Simulation summary

formula  symmetry  functional  result
hexagonal Ba₂Sr₂Zn₃Si₅  P-6m2, No. 187  r²SCAN  formation energy from the elements -0.48 eV per atom
Mg30NiAlO32  P4/mmm  r²SCAN+U  effective mass of electrons 0.38 m_e